Calculated properties

compound & symmetry & case & functional & remark & max. atomic spin moment ms [Bohr magnetons] \\
\hline
trigonal ordered Sn₀.₄₃₇₅Ge₀.₅₆₂₅ & P3m1, No. 156 & neutral vacant Ge site (site 2 of 9), 48 atoms/cell & DFT-LDA & - & 0.000 \\
Co2TiSnO6 & R3 & - & PBEsol+U & - & 2.739 \\
orthorhombic MnCa₂O₄ & Pbam, No. 55 & (010)-oriented surface, 9.2 Å thin film & HSE06 hybrid DFT & - & 2.809 \\
monoclinic MnCaF₅ & C2/c, No. 15 & - & r2SCAN+rVV10 & not the ground state & 3.408 \\
monoclinic AlVO₃ & P2₁/m, No. 11 & (110)-oriented surface, 10.4 Å thin film & r2SCAN+D3(BJ)-ATM & not the ground state & 1.661 \\
rhombohedral CoMgO₃ & R3̄, No. 148 & (0001)-oriented surface, 13.5 Å thin film & HSE03 & - & 1.041 \\
monoclinic VSrO₃ & P2₁/m, No. 11 & (010)-oriented surface, 4.0 Å thin film & DFT-LDA & - & 0.934 \\
triclinic VCrP₂O₈F₂ & P1̄, No. 2 & - & DFT (PBEsol) & - & 2.211 \\
tetragonal ZrCu₂F₈ & I422, No. 97 & (101)-oriented surface, 4.7 Å thin film & HISS & - & 0.854 \\
cubic HfMnF₆ & Fm3̄m, No. 225 & - & r2SCAN+rVV10 & - & 4.439 \\
cubic MoCu₆O₈ & Pm3̄, No. 200 & As substitutional on O, 1 in every 16 substituted & r2SCAN meta-GGA & doubtful & 0.970 \\
TiTl₂LiCl₆ & - & (101̄0)-cut slab, ≈12-Å-thick layer with the outermost Cl substituted by Br, indices in the ordered crystal's lattice basis & HSE06 hybrid DFT & - & 0.849 \\
Cs4FeO3 & P-1 & Al substituting for Fe, 1 in 4 & r2SCAN meta-GGA & - & 3.280 \\
CuCrGeS4 & C2/m & - & DFT (PBEsol) & doubtful: it relaxed to a cell whose proportions differ from the given one's by over 8% & 2.410 \\
CaCoTeO5 & C2/c & (110) surface, 10.1 Å film & HSE06 hybrid DFT & - & 2.592 \\
monoclinic KPO₂H₂ & C2/c, No. 15 & neutral vacant H site, 24 atoms/cell & HLE17 & doubtful: the result may have an error that comes from the set-up or the analysis & 0.247 \\
trigonal SnMn₂F₆ & P3̄1m, No. 162 & (112̄0)-oriented surface, 11.1 Å thin film & r2SCAN meta-GGA & - & 4.386 \\
monoclinic MnBa₂B₂O₆ & C2/m, No. 12 & (100)-oriented surface, 12.5 Å thin film & r2SCAN+rVV10 & not the ground state & 4.419 \\
monoclinic AuMnO₃ & P2₁/m, No. 11 & - & rMS-RPBEl & not the ground state & 3.624 \\
monoclinic GaCrCu₂O₄ & C2/m, No. 12 & - & SOGGA & - & 2.727 \\
Fe4PtNi3 & R3m & (11-20) surface, 5.1 Å film & r2SCAN meta-GGA & doubtful: the cells may differ in a second way, such as a distortion that only some of them made, so their differences needn't come from the stated change & 3.274 \\
LN-type TiZnO₃ & - & W substitutional on Zn, 1 in every 8 substituted & r2SCAN meta-GGA & doubtful: two programs disagree under PBEsol & 1.302 \\
NaMnCl3 & R-3 & - & MGGAC & - & 4.604 \\
orthorhombic Fe₂GeO₅ & Cmcm, No. 63 & (010)-oriented surface, 9.8 Å thin film & HSE06 hybrid DFT & - & 4.071 \\